Computed values

amorphous InGaZnO₄, O atom (bonded to 1 Ga and 3 Zn; 2.39 Å from the defect) at interstitial H (charge +1; as a hydroxyl; nearest metals Zn at 2.3 Å, Zn at 2.3 Å, Zn at 2.5 Å, In at 2.6 Å and Ga at 2.9 Å) | HSE06 on r2SCAN geometries (remark: such values missed their lab check; a learned potential made the glass) | quadrupole coupling C_Q of ¹⁷O -1.53 MHz